First-principles data

[r²SCAN] amorphous multicomponent oxide with In, Ga and Zn cations in a mole ratio of 2:2:1, In atom (bonded to 6 O; 2.75 Å from the defect) at interstitial H (charge +1; as a hydroxyl; nearest metals In at 2.3 Å, In at 2.6 Å, In at 2.7 Å, In at 2.7 Å and Ga at 3.0 Å) (remark: not checked against measurements; a learned potential made the glass; includes a lasting rearrangement of the glass; without the cell's charged background, about 0.2 eV higher per unit of positive charge; with the core hole its sign may differ): initial-state chemical shift of the In 1s binding energy from its mean in the defect-free film = -0.32 eV, initial-state contribution to the In 1s binding energy shift, referenced to the same atom with no defect present = -0.13 eV
[r²SCAN] amorphous InGaZnO4 (a-InGaZnO4), In atom (bonded to 4 O; 3.32 Å from the defect) at an O vacancy (charge 0; the missing O was bonded to 2 Ga and 1 Zn; nearest metals Ga at 1.6 Å, Zn at 1.6 Å, Ga at 1.7 Å, Zn at 3.1 Å and In at 3.3 Å) (remark: not checked against measurements; a learned potential made the glass; with the core hole its sign may differ): initial-state chemical shift of the In 1s binding energy from its mean in the defect-free film = 0.15 eV, initial-state contribution to the In 1s binding energy shift, referenced to the same atom with no defect present = 0.06 eV
[r²SCAN] amorphous multicomponent oxide with In, Ga and Zn cations in a mole ratio of 1:4:1, In atom (bonded to 6 O; 3.94 Å from the defect) at interstitial H (charge +1; as a hydroxyl; nearest metals Ga at 2.4 Å, Ga at 2.5 Å, Ga at 2.6 Å, Ga at 2.6 Å and In at 2.7 Å) (remark: not checked against measurements; a learned potential made the glass; without the cell's charged background, about 0.2 eV higher per unit of positive charge; with the core hole its sign may differ): initial-state chemical shift of the In 1s binding energy from its mean in the defect-free film = 0.07 eV, initial-state contribution to the In 1s binding energy shift, referenced to the same atom with no defect present = 0.05 eV
[r²SCAN] a-InGaO (In:Ga = 3:1), In atom (bonded to 4 O; to 5 O without the defect; 2.47 Å from the defect) at an O vacancy (charge +2; the missing O was bonded to 2 In and 1 Ga; nearest metals In at 2.5 Å, In at 2.6 Å, Ga at 2.9 Å, Ga at 3.1 Å and In at 3.5 Å) (remark: not checked against measurements; a learned potential made the glass; without the cell's charged background, about 0.2 eV higher per unit of positive charge; with the core hole its sign may differ): initial-state chemical shift of the In 1s binding energy from its mean in the defect-free film = 0.62 eV, initial-state contribution to the In 1s binding energy shift, referenced to the same atom with no defect present = 0.24 eV
[r²SCAN] amorphous In2O3, In atom (bonded to 5 O; 2.84 Å from the defect) at interstitial H (charge +1; as a hydroxyl; nearest metals In at 2.7 Å, In at 2.7 Å, In at 2.7 Å, In at 2.8 Å and In at 2.9 Å) (remark: not checked against measurements; a learned potential made the glass; without the cell's charged background, about 0.2 eV higher per unit of positive charge; with the core hole its sign may differ): initial-state chemical shift of the In 1s binding energy from its mean in the defect-free film = -0.15 eV, initial-state contribution to the In 1s binding energy shift, referenced to the same atom with no defect present = 0.26 eV
[r²SCAN] amorphous multicomponent oxide with In, Ga and Zn cations in a mole ratio of 4:1:1, In atom (bonded to 6 O; 3.81 Å from the defect) at an O vacancy (charge 0; the missing O was bonded to 2 In, 1 Ga and 1 Zn; nearest metals Ga at 1.3 Å, In at 2.0 Å, In at 2.4 Å, Zn at 2.5 Å and In at 3.5 Å) (remark: not checked against measurements; a learned potential made the glass; with the core hole its sign may differ): initial-state chemical shift of the In 1s binding energy from its mean in the defect-free film = -0.27 eV, initial-state contribution to the In 1s binding energy shift, referenced to the same atom with no defect present = -0.05 eV
[r²SCAN] amorphous multicomponent oxide with In, Ga and Zn cations in a mole ratio of 10:1:1, In atom (bonded to 5 O; 2.62 Å from the defect) at interstitial H (charge -1; as a hydroxyl; nearest metals In at 2.6 Å, In at 2.6 Å, In at 2.8 Å, In at 2.9 Å and In at 3.0 Å) (remark: not checked against measurements; a learned potential made the glass; it may ionize in a larger cell; metals trap two of the electrons, and in HSE06 such forms are almost never as stable as charge +1; includes a lasting rearrangement of the glass; without the cell's charged background, about 0.2 eV higher per unit of positive charge; with the core hole its sign may differ): initial-state chemical shift of the In 1s binding energy from its mean in the defect-free film = -0.07 eV, initial-state contribution to the In 1s binding energy shift, referenced to the same atom with no defect present = -0.12 eV
[r²SCAN] amorphous multicomponent oxide with In, Ga and Zn cations in a mole ratio of 4:2:3, In atom (bonded to 5 O; 3.58 Å from the defect) at interstitial H (charge -1; as H on metal; nearest metals In at 1.9 Å, In at 1.9 Å, Zn at 3.5 Å, Zn at 3.5 Å and In at 3.6 Å) (remark: not checked against measurements; a learned potential made the glass; usually not the lowest form at this charge; includes a lasting rearrangement of the glass; without the cell's charged background, about 0.2 eV higher per unit of positive charge; with the core hole its sign may differ): initial-state chemical shift of the In 1s binding energy from its mean in the defect-free film = -0.39 eV, initial-state contribution to the In 1s binding energy shift, referenced to the same atom with no defect present = -0.04 eV
[r²SCAN] amorphous multicomponent oxide with In, Ga and Zn cations in a mole ratio of 3:1:1, In atom (bonded to 6 O; to 5 O without the defect; 2.70 Å from the defect) at interstitial H (charge -1; as a hydroxyl; nearest metals In at 2.7 Å, In at 2.8 Å, In at 2.9 Å, In at 3.0 Å and Zn at 3.1 Å) (remark: not checked against measurements; a learned potential made the glass; metals trap two of the electrons, and in HSE06 such forms are almost never as stable as charge +1; includes a lasting rearrangement of the glass; without the cell's charged background, about 0.2 eV higher per unit of positive charge; with the core hole its sign may differ): initial-state chemical shift of the In 1s binding energy from its mean in the defect-free film = -0.03 eV, initial-state contribution to the In 1s binding energy shift, referenced to the same atom with no defect present = 0.35 eV
[r²SCAN] amorphous In-Ga-Zn oxide (In:Ga:Zn = 2:3:1), In atom (with a share of the trapped electrons; neighbours O at 2.14, 2.18, 2.26 and 2.56 Å; nearest metal Ga at 2.63 Å; 1.39 Å from the defect) at an O vacancy (charge 0; the missing O was bonded to 1 In and 2 Ga; nearest metals In at 1.4 Å, Ga at 2.0 Å, Ga at 2.5 Å, Zn at 3.5 Å and Ga at 3.5 Å) (remark: not checked against measurements; a learned potential made the glass; with the core hole its sign may differ): initial-state chemical shift of the In 1s binding energy from its mean in the defect-free film = 0.14 eV, initial-state contribution to the In 1s binding energy shift, referenced to the same atom with no defect present = 0.10 eV
[r²SCAN] a-InZnO (In:Zn = 5:1), In atom (bonded to 5 O; 3.59 Å from the defect) at an O vacancy holding one H (charge +1; as H on metal; the missing O was bonded to 1 In and 2 Zn; nearest metals In at 1.8 Å, Zn at 2.1 Å, Zn at 2.7 Å, In at 3.6 Å and In at 3.6 Å) (remark: not checked against measurements; a learned potential made the glass; without the cell's charged background, about 0.2 eV higher per unit of positive charge; with the core hole its sign may differ): initial-state chemical shift of the In 1s binding energy from its mean in the defect-free film = -0.14 eV, initial-state contribution to the In 1s binding energy shift, referenced to the same atom with no defect present = 0.07 eV
[r²SCAN] a-InZnO (In:Zn = 1:3), In atom (bonded to 5 O; to 6 O without the defect; 2.66 Å from the defect) at an O vacancy (charge +2; the missing O was bonded to 2 In and 2 Zn; nearest metals In at 2.2 Å, Zn at 2.5 Å, Zn at 2.5 Å, In at 2.7 Å and In at 3.2 Å) (remark: not checked against measurements; a learned potential made the glass; without the cell's charged background, about 0.2 eV higher per unit of positive charge; with the core hole its sign may differ): initial-state chemical shift of the In 1s binding energy from its mean in the defect-free film = 0.26 eV, initial-state contribution to the In 1s binding energy shift, referenced to the same atom with no defect present = 0.09 eV
[r²SCAN] amorphous In-Ga-Zn oxide (In:Ga:Zn = 1:3:6), In atom (bonded to 5 O; 2.80 Å from the defect) at interstitial H (charge -1; as a hydroxyl; nearest metals Zn at 2.4 Å, Zn at 2.4 Å, Zn at 2.6 Å, Ga at 2.7 Å and Ga at 2.8 Å) (remark: not checked against measurements; a learned potential made the glass; metals trap two of the electrons, and in HSE06 such forms are almost never as stable as charge +1; includes a lasting rearrangement of the glass; without the cell's charged background, about 0.2 eV higher per unit of positive charge; with the core hole its sign may differ): initial-state chemical shift of the In 1s binding energy from its mean in the defect-free film = 0.11 eV, initial-state contribution to the In 1s binding energy shift, referenced to the same atom with no defect present = -0.11 eV
[r²SCAN] amorphous multicomponent oxide with In, Ga and Zn cations in a mole ratio of 2:1:1, In atom (bonded to 6 O; 3.48 Å from the defect) at interstitial H (charge -1; as H on metal; nearest metals Zn at 1.7 Å, In at 2.0 Å, Ga at 2.7 Å, In at 3.2 Å and In at 3.3 Å) (remark: not checked against measurements; a learned potential made the glass; usually not the lowest form at this charge; without the cell's charged background, about 0.2 eV higher per unit of positive charge; with the core hole its sign may differ): initial-state chemical shift of the In 1s binding energy from its mean in the defect-free film = -0.16 eV, initial-state contribution to the In 1s binding energy shift, referenced to the same atom with no defect present = -0.11 eV
[r²SCAN] amorphous multicomponent oxide with In, Ga and Zn cations in a mole ratio of 5:1:6, In atom (with a share of the trapped electrons; neighbours O at 2.08, 2.12 and 2.17 Å; nearest metal Zn at 2.58 Å; 1.5 Å from the defect) at an O vacancy (charge 0; the missing O was bonded to 1 In and 3 Zn; nearest metals In at 1.5 Å, Zn at 1.8 Å, Zn at 1.9 Å, Zn at 2.6 Å and Zn at 3.0 Å) (remark: not checked against measurements; a learned potential made the glass; with the core hole its sign may differ): initial-state chemical shift of the In 1s binding energy from its mean in the defect-free film = 0.37 eV, initial-state contribution to the In 1s binding energy shift, referenced to the same atom with no defect present = 0.28 eV
[r²SCAN] a-InZnO (In:Zn = 2:1), In atom (bonded to 5 O; 2.77 Å from the defect) at an O vacancy holding two H (charge 0; as two H on metals; the missing O was bonded to 4 In; nearest metals In at 2.1 Å, In at 2.2 Å, In at 2.7 Å, In at 3.0 Å and In at 3.5 Å) (remark: not checked against measurements; a learned potential made the glass; the structure isn't a minimum in HSE06; with the core hole its sign may differ): initial-state chemical shift of the In 1s binding energy from its mean in the defect-free film = 0.06 eV, initial-state contribution to the In 1s binding energy shift, referenced to the same atom with no defect present = 0.16 eV
[r²SCAN] a-InZnO (In:Zn = 1:1), In atom (bonded to 5 O; 2.64 Å from the defect) at interstitial H (charge +1; as a hydroxyl; nearest metals In at 2.6 Å, In at 2.6 Å, In at 2.7 Å, In at 2.8 Å and In at 2.8 Å) (remark: not checked against measurements; a learned potential made the glass; includes a lasting rearrangement of the glass; without the cell's charged background, about 0.2 eV higher per unit of positive charge; with the core hole its sign may differ): initial-state chemical shift of the In 1s binding energy from its mean in the defect-free film = 0.32 eV, initial-state contribution to the In 1s binding energy shift, referenced to the same atom with no defect present = -0.20 eV